DFT results

At the r2SCAN+rVV10 level, Co₂Ge₃O₈(110) (C2/m) (t_film = 14.7 Å) (remark: doubtful: it includes the strain energy of another functional's geometry) shows a specific surface energy of 1.44 J m-2. At the LDA+SOC level, a (101) thin film of TaIr (thickness ≈ 11 Å, indexed as {210} in the underlying cubic cell, Pd substituted for the outermost Ir) shows an average DOS within approximately ±0.2 eV of the Fermi level of 0.899 states/eV per atom. At the PET-OMat-S (machine-learned potential) level, Pd₂Au₃Sn₂(010) (C2/m) (t_film = 3.5 Å) shows a specific surface energy of 0.77 J m-2. At the r2SCAN level, substitutional Ti on the Nb site in NbVSb₄ (Cm) (substitution level 1/6) shows a cell parameter a of 10.15 Å, a b-axis lattice constant of 3.644 Å, a lattice constant c of 8.241 Å, an average nearest-neighbor distance at the 9-coordinate dopant site of 2.906 Å and a volume change per atom of -0.170 %. According to HSE06, WIr₂Co (Ama2) (remark: doubtful) has a volume per atom of 13.7 A^3/atom. At the HSE06+D3(BJ) level, Sc substituting for Hf (site 2 of 4) in Hf4S5Se3 (P3m1) (1 in 12) (remark: doubtful: it includes the strain energy of another functional's geometry) shows a ΔE_sub of 0.56 eV. According to TM, IrCo₂(100) (C2/m) (t_film = 8.9 Å) has a calculated energy band gap of 0.00 eV. According to LDA, As substituting for N (next to 1 Ta and 5 Zr) in Zr5TaN6 (Pm) (1 in 12) (remark: doubtful: it includes the strain energy of another functional's geometry) has a ΔE_sub of 5.56 eV. At the MACE-MPA-0 (machine-learned potential) level, the (110) surface of BaBiBO4 (C2/m) (9.5 Å film) shows a specific surface energy of 0.57 J m-2. According to r2SCAN, Ag₂In₃Bi(110) (Fmm2) (t_film = 9.9 Å) has a work function φ of 4.03 eV. At the PBEsol level, Ti4GaSn (P-6m2) (remark: without LO-TO splitting) shows a highest phonon wavenumber at q = 0 (without LO–TO splitting) of 314 cm^-1. According to r2SCAN, a neutral Si-on-Sn antisite defect (site 2 of 3) in ordered Sn₀.₃₇₅Ge₀.₂₅Si₀.₃₇₅ (P3m1) (32-atom host supercell, chemical potentials taken from the elemental phases) has a formation energy of -0.06 eV. According to HSEsol, Nb4Pd3PtGe4 (Pm) has a volume per atom of 15.4 A^3/atom. According to PBEsol, SrPtO₃(110) (Cmcm) (t_film = 12.2 Å) has a CBM depth below vacuum of 4.32 eV. At the r2SCAN level, substitutional Al on the Ge site (4-fold site) in La₂AgZn₄Ge₃ (C222) (substitution level 1/9) shows a cell parameter a of 6.089 Å, a b-axis lattice constant of 6.097 Å, a lattice constant c of 10.65 Å, an average nearest-neighbor distance at the 4-coordinate dopant site of 2.573 Å and a volume change per atom of 0.081 %. At the r2SCAN-L level, substitutional Sb on the Se site in CuAl₂Se₄ (P4̄2m) (substitution level 1/16) shows an average DOS within approximately ±0.4 eV of the Fermi level of 0.494 states/eV per atom.